DFT results

| Crystal | Symmetry | Case | Method | Calculated band gap [eV] | experiment |
|---|---|---|---|---|---|
| Gd1 Ge1 Pt3 | P4mm, no. 99 | at the lattice parameters of ScPt3Ge | r2SCAN | 0.00 | - |
| SiO2 | P21 | +1.5% shear strain between [100] and [010] | r2SCAN+D3(BJ) | 6.39 | unstrained SiO2 (amorphous, fused silica): band gap = 9.0 eV (298 K) |